r2SCAN+U run on Mn2CrRuO6 in R3 finished: crystallographic density D_x = 5.58 g/cc, energy above the lowest-energy combination of other phases = 40 meV atom⁻¹
HSE06 run on SbPO4 in P21/m finished: calculated smallest direct band-gap energy E_g,dir = 5.82 eV
r2SCAN+rVV10 with independent particles and HSE06's gap, where absorption reaches 1 per μm run on Lu3H2O3F in P42mc, gap: HSE06, wavelength: 589, thickness: 500 (remark: by direct transitions alone, 0.60 eV above the indirect gap) finished: photon energy at α = 1 × 10⁴ cm⁻¹ = 5.64 eV
r2SCAN, from the elastic constants run on AcRu2Ga2 in I4/mmm finished: polycrystalline longitudinal sound velocity = 3.59 km/s, polycrystalline transverse sound velocity = 1.63 km/s, elastic Debye temperature = 197 K
r2SCAN run on CaZrO3 in Cc, NM calculation finished: crystallographic density D_x = 4.57 g/cc, cohesion energy = 6.85 eV per atom [experiment: CaZrO3 (perovskite type, Pnma): density 4.621 g/cm³ (X-ray cell volume)]
r2SCAN+rVV10 run on PrAs in P4/mmm finished: heat of formation = -1.30 eV per atom [experiment: PrAs (NaCl structure, Fm-3m): formation enthalpy -73.4 kcal/mol]
r2SCAN run on Ni4Al3 in R-3 finished: crystallographic density D_x = 6.50 g/cc, energy above the lowest-energy combination of other phases = 20 meV atom⁻¹, cohesion energy = 4.79 eV per atom, electronic DOS g(E_F) = 0.54 per eV per atom
r2SCAN+rVV10 run on In2ZrCl6 in Fm-3m finished: net magnetization = 0.00 μB/atom